Calculated properties

r2SCAN meta-GGA gives C15 PrMg2 a shear modulus of elasticity of 20.8 GPa, a Young's modulus E of 53.0 GPa, a Poisson's ratio (μ) of 0.28, a density of 3.80 g/cc, a bulk modulus (K) of 39.6 GPa and a universal anisotropy of 0.45. r2SCAN meta-GGA gives Na3MgHP2O8 in P-1, No. 2 a magnitude of C_Q(H) of 0.024 MHz, a highest H NQR frequency of 0.023 MHz, an electric field gradient V_zz at P of 1.98 ×10²¹ V/m² and a quadrupole asymmetry parameter for phosphorus of 0.23. r2SCAN meta-GGA predicts that Tl3Hg2ZnF9 in P-3m1 has an effective mass of electrons of 1.30 mₑ. r2SCAN meta-GGA predicts that Ba2RhIrN2 in Pmmm, No. 47 has a Ba 5d projected DOS at the Fermi level (states/eV per Ba atom) of 0.22, a Rh 4d projected DOS at the Fermi level (states/eV per Rh atom) of 0.54, an Ir 5d projected DOS at the Fermi level (states/eV per Ir atom) of 0.45 and a N 2p projected DOS at the Fermi level (states/eV per N atom) of 0.26. HSE06 hybrid DFT predicts that MnIn2OsO8 in Cmmm has a calculated energy band gap of 1.12 eV. r2SCAN meta-GGA predicts that Zr4Mo2Sn3C3 in C2/c has an electric field gradient V_zz at Mo of -2.13 ×10²¹ V/m², a quadrupole asymmetry parameter for molybdenum of 0.36, a magnitude of C_Q(Mo) of 1.13 MHz and a highest Mo NQR frequency of 0.331 MHz. r²SCAN+rVV10 gives Rb3NdTb2Se6 in C2/m, No. 12 an effective mass of electrons of 0.52 mₑ. r2SCAN meta-GGA predicts that Ca2NiC2 in C2/c, No. 15 has an average Bader volume of Ca of 14.9 Å^3, an average Bader volume of Ni of 23.2 Å^3 and an average Bader volume of C of 16.2 Å^3.